DFT results

1. a-GaF3, reaction Ga* + 3 F* + Hacac(g) → Ga vacancy + GaF2(acac)(g) + HF(g) at a top Ga atom (originally bonded to 5 F), 1.39 nm² supercell: HSE06-D3(BJ)//r²SCAN+rVV10 (remark: r2SCAN+rVV10 missed its lab check on which materials etch; one site of one small amorphous model) overall reaction energy per atom removed 1.71 eV
2. InF3 bulk phase in R-3c, etch reaction InF3(s) + 3 HNMe2(g) → In(NMe2)3(g) + 3 HF(g): rev-vdW-DF2//r²SCAN+rVV10 (remark: only r2SCAN+rVV10 has a lab check's verdict) overall reaction energy per atom removed 4.55 eV
3. α-AlF3(01-12) with one added AlF3 unit, reaction Al* + 3 F* + 2 Al(CH3)3(g) → 3 AlF(CH3)2(g) at the added Al atom (originally bonded to 5 F), 1.92 nm² cell: ωB97M-V//r²SCAN+rVV10 (remark: r2SCAN+rVV10 missed its lab check on which materials etch) overall reaction energy per atom removed 2.76 eV
4. ZnF2(110), reaction Zn* + 2 F* + HCl(g) → Zn vacancy + ZnFCl(g) + HF(g) at a top Zn atom (originally bonded to 5 F), 1.65 nm² cell: HSE06-D3(BJ)//r²SCAN+rVV10 (remark: r2SCAN+rVV10 missed its lab check on which materials etch) overall reaction energy per atom removed 2.86 eV